We ran r2SCANh on Bi2Sr4Te [I-42d] and found that its formation energy is -1.44 eV/atom. We ran r2SCAN on NaLi2Tl3Cu2In2S10 [C2] and found that its formation energy is -0.70 eV/atom. We ran r2SCAN+U+rVV10 on copper chromate [Pnma] and found that its formation energy is -1.34 eV/atom. When Bi16O23 [P1] (NM calculation) is calculated with r2SCAN, the formation energy is -1.23 eV/atom. When BiNiLa3 [Pnma] is calculated with r2SCAN, the formation energy is -0.69 eV/atom. When PbInNi3S2 [R-3m] is calculated with r2SCAN, the formation energy is -0.43 eV/atom. When tantalum(V) oxybromide [P4_2/mnm] is calculated with r2SCAN+rVV10, the formation energy is -1.65 eV/atom. We ran r2SCAN on MoTaTi [I4mm] and found that its formation energy is -0.07 eV/atom. We ran r2SCAN on Ga2Al2Ge4TeSe3 [R3m] and found that its formation energy is -0.47 eV/atom. We ran r2SCAN on HfK2Si3O9 [P6_3/m] and found that its formation energy is -3.08 eV/atom. We ran r2SCAN on CaSr2Li4Ge2N6 [Cm] and found that its formation energy is -0.75 eV/atom. We ran HSE06+D3 on Mo3HfSe8 [P3m1] and found that its formation energy is -0.79 eV/atom. We ran r2SCAN+D4 on Hf4Te23 [C2/m] and found that its formation energy is -0.41 eV/atom. When KB5C [P4/nmm] is calculated with r2SCAN, the formation energy is -0.20 eV/atom. When ZnLi6GeSi2Te2Se8 [C2] is calculated with r2SCAN+rVV10, the formation energy is -0.89 eV/atom. We ran r2SCAN on Bi2Ga6Rh4Ru4K [P4/mmm] and found that its formation energy is -0.41 eV/atom. When MoInSr2O5N [Cmc2_1] is calculated with r2SCAN, the formation energy is -2.19 eV/atom. When SnTiRh2 [I4/mmm] is calculated with PBEsol, the formation energy is -0.76 eV/atom. When Au4Pt7Mg3 [Cmmm] is calculated with r2SCAN, the formation energy is -0.50 eV/atom. When SrSmCdPSe2 [Pnma] (no spin) is calculated with r2SCAN+rVV10, the formation energy is -1.59 eV/atom. We ran r2SCAN on Zr21Si6C6N22 [R-3m] and found that its formation energy is -1.56 eV/atom. When Y11Bi4InS24 [P-1] is calculated with HSE06, the formation energy is -1.72 eV/atom. When Pt7IrSi2 [Pmm2] is calculated with r2SCAN, the formation energy is -0.39 eV/atom. We ran r2SCAN on Zr15N16 [P-6m2] and found that its formation energy is -1.90 eV/atom. We ran r2SCAN on Al2BeCa2Si3 [P3m1] and found that its formation energy is -0.35 eV/atom. When Sn3Fe8Se19 [P2_1/c] (NM calculation) is calculated with r2SCAN+rVV10, the formation energy is -0.33 eV/atom. When Cs4AsCl3 [P21] is calculated with r2SCAN+rVV10, the formation energy is -1.86 eV/atom. We ran r2SCAN+U+rVV10 on CuSr2O2I2 [I4/mmm] and found that its formation energy is -2.02 eV/atom. When Cu2AgO4 [P2_1/c] is calculated with r2SCAN, the formation energy is -0.48 eV/atom. When TaGeAs [P4/nmm] is calculated with r2SCAN, the formation energy is -0.39 eV/atom. When TaTiN3 [Cmcm] is calculated with PBEsol, the formation energy is -1.30 eV/atom. We ran r2SCAN+rVV10 on VCuK2Se4 [Fddd] and found that its formation energy is -1.05 eV/atom.